Calculations on non-crystalline 37.3ZnO–18Ga2O3–15.3In2O3–29.3SnO2 (mol%) with r2SCAN with HSE06's shift (remark: a learned potential made the glass) yield an index of refraction at 633 nm of 2.032.
Calculations on amorphous La76Ba18Hf6 oxide with r2SCAN+rVV10 (remark: a learned potential made the glass; this method failed its lab check; its conductivities tend to be low) yield an Allen–Feldman thermal conductivity κ_AF at 300 K of 0.680 W/mK and an α(300 K) of 0.341 mm²/s.
Calculations on Gd on Hf's site in amorphous HfO2 (mean over sites) with HSE06 (remark: this method failed its lab check; a learned potential made the glass; the carrier often lies away from the defect) yield a (0/-) charge transition level above the VBM of 1.16 eV and a (0/-) charge transition level below the CBM of 4.45 eV.
Calculations on non-crystalline 53.8In2O3–27.7SnO2–18.5WO3 (mol%) with r2SCAN+rVV10 (remark: a learned potential made the glass) yield a mass density ρ_m of 7.02 g cm⁻³.